DFT results

## (001) triclinic SrLa₂₂ThOTe₄₇ surface (P1)
r²SCAN results
r2SCAN molecular adsorption energy of NH₃: -1.22 eV

## (10-1) monoclinic intermetallic Ca₂ZnGa surface (P2₁/m)
r²SCAN results
r2SCAN molecular adsorption energy of NH₃: -0.77 eV

## SrTiN2 (P4/nmm), (001) surface
r²SCAN results
r2SCAN molecular adsorption energy of NH₃: -0.60 eV

## (112) tetragonal intermetallic ThAu₂InAl surface (P4/nmm)
r²SCAN results
r2SCAN molecular adsorption energy of NH₃: -1.20 eV

## Ca3Ag3Zn8 (Immm), (123) surface
r²SCAN results
r2SCAN molecular adsorption energy of NH₃: -0.91 eV

## orthorhombic Ba₃SrGe₂ (barium strontium germanide) (Pmc2₁), (010)-oriented surface
r²SCAN results
r2SCAN molecular adsorption energy of NH₃: -0.58 eV

## (001) monoclinic La₁₁Se₈S₈ surface (C2)
r²SCAN results
r2SCAN molecular adsorption energy of NH₃: -0.96 eV

## NbFe10Co18Ni4Cu2Ga13 (Pm), (001) surface
r²SCAN results
r2SCAN molecular adsorption energy of NH₃: -1.31 eV

## (0001) hexagonal Y₂Mg₂Si₂Te surface (P6₃/mmc)
r²SCAN results
r2SCAN molecular adsorption energy of NH₃: -0.90 eV